Formula	System	Functional	Remark	Shear domain-wall energy per unit length in the FK model [eV/nm]	Tensile domain wall energy γ_DW from the Frenkel-Kontorova model [eV/nm]	Tensile domain wall thickness in the FK model [nm]
antiparallel BL ZrSe₂ in the AbC AcB → AbC BaC sliding transition	biaxial strain of +2%, stacking sequence read from the bottom up, capital letters denote anions	rev-vdW-DF2	not checked against measurements; sensitive to the choice of valence shells	0.606	0.929	6.55
a bilayer of α-In2Se3 (fourfold side down) on α-In2Se3 (fourfold side up) sliding from AcBbA BcCaB to AcBbA CaAbC stacking	at +4% biaxial strain, sites lettered from the bottom, anions in capitals	DFT (LDA)	not checked against measurements	0.744	1.317	4.81